Within PBEsol, KNO3 [R3m] is found to have a m_e* of 2.62 m₀.
C7Si6Sn [I-4m2] was studied in PBEsol (remark: doubtful), where its m_e* equals 0.35 m₀.
Within SOGGA, AsBrSe [R3m] is found to have a m_e* of 0.34 m₀.
K3NbSe4 [I-43m] was studied in r2SCAN, where its m_e* equals 1.00 m₀.